Crystal & Space group & Theory & Remark & Result \\
\hline
Ti2GaSb3 & P-4m2 & DFT (PBEsol) & - & density of states within about 0.2 eV of the Fermi energy 0.464 states/eV per atom; GH 75.97 GPa; VRH Young's modulus 182.5 GPa; second-order elastic constant C11 186.5 GPa; second-order elastic constant C12 70.82 GPa; second-order elastic constant C13 48.52 GPa \\
tetraarsenic triselenide (As4Se3) & R-3m & r²SCAN+D3(BJ) & - & lowest optical-branch frequency at the BZ center (negative for an imaginary mode) 13.87 cm-1 \\
NaK2Rb2F5 & C2/m & r2SCAN meta-GGA & - & density ρ 3.243 g cm⁻³; mean distance to the closest neighbouring atom 2.552 Å; a 12.39 Å; unit-cell parameter b 3.763 Å; unit-cell edge length c 9.306 Å; angle β between the conventional lattice vectors a and c 119.9 deg \\
CuSn2 & Fm-3m & HISS & doubtful & density of states within about 0.2 eV of the Fermi energy 0.422 states/eV per atom; mean carrier speed at the Fermi energy 12.47 10⁵ m/s \\